crystal	case	functional	remark	result
amorphous SiO₂ with 4.1 OH/nm²	reaction O-H* + MoO2Cl2 → O-MoO2Cl* + HCl at a full inhibitor layer of 1,3-dimethylimidazol-2-ylidene (bound by IMe + H* → C5H9N2*; 0.7 per nm²), 1.45 nm² cell, gas at 10 Pa	transition-state theory on optB88-vdW//r2SCAN+rVV10	not checked against measurements; includes a rearrangement of the surface; one patch of a glass that a learned potential made; the slab has a lower form; with estimated vibrations	common logarithm of k_des in s⁻¹ for the volatile product at 400 °C 13.0
amorphous HfO₂ with 6.7 OH/nm²	reaction O-H* + Hf(NMe2)4 → O-Hf(NMe2)3* + HNMe2 (Hf(NMe2)4 = tetrakis(dimethylamido)hafnium) at a full inhibitor layer of methanesulfonic acid (bound by MeSO3H + OH* → CH3SO3* + H2O; 4.2 per nm²), 1.19 nm² cell, gas at 10 Pa	transition-state theory on optB88-vdW//r2SCAN+rVV10	not checked against measurements; a surface atom is drawn up, over an unknown barrier; one patch of a glass that a learned potential made; other bonds change too; with estimated vibrations	common logarithm of k_des in s⁻¹ for the volatile product at 250 °C 12.6
amorphous Ta₂O₅ with 4.7 OH/nm²	reaction [C2H3O2]H* + Ru(EtCp)2 → [C2H3O2]Ru(EtCp)* + EtCpH (Ru(EtCp)2 = bis(ethylcyclopentadienyl)ruthenium) at a full inhibitor layer of acetic acid (bound by AcOH + OH* → C2H3O2* + H2O; 3.9 per nm²), 1.27 nm² cell, gas at 10 Pa	transition-state theory on r2SCAN+rVV10	not checked against measurements; one patch of a glass that a learned potential made; the reference layer relaxed to a lower form; the slab has a lower form; with estimated vibrations	common logarithm of k_des in s⁻¹ for the volatile product at 250 °C 7.6; log10 of the reactive sticking probability at 250 °C -13.4
a-Si₃N₄ with 4.3 NH₂/nm² and 4.3 NH/nm²	reaction N-H* + MoF6 → N-MoF5* + HF at a full inhibitor layer of acetic acid (bound by AcOH + NH2* → C2H3O2* + NH3; 4.3 per nm²), less one molecule per cell,, 1.16 nm² cell, gas at 10 Pa	transition-state theory on r2SCAN+rVV10	not checked against measurements; its edge-sharing tetrahedra may be unusually reactive; one patch of a glass that a learned potential made; the slab has a lower form; with estimated vibrations	common logarithm of k_des in s⁻¹ for the volatile product at 400 °C 11.9; log10 of the reactive sticking probability at 400 °C -6.6
amorphous Al₂O₃ with 7.2 OH/nm²	reaction C6H5O* + H* → phenol at a full inhibitor layer of phenol (bound by phenol + OH* → C6H5O* + H2O; 3.6 per nm²), 1.11 nm² cell	transition-state theory on r2SCAN+rVV10	this method missed its lab check on layers' densities and losses; one patch of a glass that a learned potential made; the slab has a lower form	common logarithm of k_des in s⁻¹ for the volatile product at 250 °C 10.2
Si(100)-(2×1), with one H on each dimer atom	reaction Si-H* + AcOH → Si-OAc* + H2 (AcOH = acetic acid), 1.18 nm² cell, gas at 10 Pa	transition-state theory on HSE06-D3(BJ)//r2SCAN+rVV10	not checked against measurements	common logarithm of k_des in s⁻¹ for the volatile product at 250 °C 12.6